CrMg2Lu3S8 (R-3m) was studied in r2SCAN shifted to the HSE06 gap, where its n(0) equals 2.34, its electronic contribution to the dielectric constant equals 5.46, its 589 nm refractive index equals 2.48, its long-wavelength birefringence equals 0.018, its optical birefringence at 589 nm equals 0.030 and its photon energy hν at the 1 per micron onset of direct absorption equals 2.77 eV.